Calculated properties

Crystal; Space group; Theory; Remark; Result
AuFeClBr3; P1; MACE-MPA-0 (machine-learned potential); doubtful: it relaxed to a cell whose proportions differ from the given one's by over 8%; "G_Hill 1.75 GPa; Young's modulus (Voigt–Reuss–Hill average) 3.94 GPa; Γ-point frequency of the computational cell's topmost phonon branch 384.1 cm^-1; Poisson's ratio (Hill) 0.125; longitudinal acoustic velocity (polycrystalline average) 1.071 km s⁻¹; shear sound speed (polycrystalline) 0.701 km s⁻¹"
Li2ZnSiS2Te2; C2; PET-OMat-S (machine-learned potential); -; "G_Hill 18.43 GPa; Young's modulus (Voigt–Reuss–Hill average) 47.31 GPa; Poisson's ratio (Hill) 0.283; longitudinal acoustic velocity (polycrystalline average) 4.050 km s⁻¹; shear sound speed (polycrystalline) 2.227 km s⁻¹; θD from elastic constants 256.8 K"